Simulation summary

With optB88-vdW//rev-vdW-DF2, we obtain for the formation of SiH$_{3}$* and iPr-amd* from SiH$_{3}$N(C(CH$_{3}$)(NCH(CH$_{3}$)$_{2}$))(CH(CH$_{3}$)$_{2}$)* on the CoSi(100) surface terminated by Co and Si atoms (iPr-amd: N,N'-diisopropylacetamidinate) (remark: not checked against measurements) a reaction energy (each species adsorbed separately) of -0.43 eV.

With r²SCAN+rVV10, we obtain for the reaction Ga* + 3 F* + 3 H(Me2amd)(g) → Ga vacancy + Ga(Me2amd)3(g) + 3 HF(g) (Me2amd = N,N'-dimethylacetamidinate) at a top Ga atom (originally bonded to 3 F and 2 O) on F-terminated β-Ga$_{2}$O$_{3}$(010) (11.6 F/nm²) (1.37 nm² slab cell) (remark: this method missed its lab check on which materials etch; the surface is metastable, as it has a lower form) an overall reaction energy per atom removed of 5.04 eV.

Calculations on near-interfacial V_O defect with one N atom added, a-HfO$_{2}$ on a-InGaZn$_{4}$O$_{7}$ (at a depth of 0.9 Å in amorphous InGaZn$_{4}$O$_{7}$ from interface 2) with TASK (remark: one site in one model; a metastable level in HSE06; the glass itself may hold the carrier; the same calculation in HSE06 missed its lab check) yield a transition level above valence band of amorphous InGaZn4O7 (0/-1) of 0.83 eV.

Calculations on dicobalt hexacarbonyl tert-butylacetylene adsorbed on bare cubic TaN(100), distorted (intact molecule, surface coverage 0.65 nm^-2) with r²SCAN+rVV10 (remark: a lower magnetic state wasn't used; partly dissociated, with a bond stretched by over 18%; the thin slab distorts; the surface is metastable, as it has a lower form) yield a net Bader charge on the adsorbate of -2.93 e and a work function change on adsorption of 0.92 eV.